Within ωB97X-D3(BJ), the transition state of the gas-phase reaction HCl + Si(NH2)(OSiH3)3 → NH3 + SiCl(OSiH3)3 (singlet path; second reactant: a molecular model of an amino group on oxide; surface modeled: silicon oxynitride) is found to have a magnitude of the imaginary frequency of 119 cm-1 and a total Hirshfeld charge on the first reactant's atoms of -0.18 e.

MoCl₄ on C₂H₅-precovered Mo(110) (3.6 C₂H₅/nm²) (1.12 nm² cell) was studied in r2SCAN+rVV10//rev-vdW-DF2 (remark: the same calculation in rev-vdW-DF2 missed its lab check on clean surfaces; it may split as it lands; an adsorbed state may be short-lived), where its change in adsorption energy from the clean surface (positive if weaker) equals 1.10 eV.

W_Al in zinc-blende AlAs [No. 216] was studied in DD-RSH-CAM, where its zero phonon line (hole capture at charge 0) equals 1.39 eV, its relaxation energy (hole capture at charge 0) equals 0.23 eV, its mean phonon energy (hole capture at charge 0) equals 34 meV, its lower bound on the Huang Rhys factor (hole capture at charge 0) equals 6.6, its classical barrier to nonradiative capture (hole capture at charge 0) equals 1.49 eV and its emission peak if radiative (hole capture at charge 0) equals 1.16 eV.

Within B2GP-PLYP-D3(BJ)//ωB97X-D3(BJ), the gas-phase dissociative electron attachment e⁻ + InH(OMe)2 → In(OMe)2⁻ + H (remark: not checked against measurements) is found to have a thermochemical threshold energy at 0 K of 0.21 eV.